Calculated properties

With DFT-LDA, we obtain for a scandium-for-lanthanum substitution (ScLa) in Al2 La1 O6 Y1 in No. 44 (1/4 substitution) (remark: doubtful: it includes the strain energy of another functional's geometry) a substitution energy of 0.92 eV.